Calculated properties

We ran DFT (r2SCAN) on Zn substituting for Ni at the (011) twin boundary in MnP-type NiSi (1.51 solute atoms per nm²) and found that its shortest Zn-Si contact is 2.45 Å, its shortest Zn-Ni contact is 2.55 Å, its Bader partial charge on the Zn solute is 0.22 e and its additional expansion perpendicular to the boundary plane vs. the clean boundary is 0.09 Å.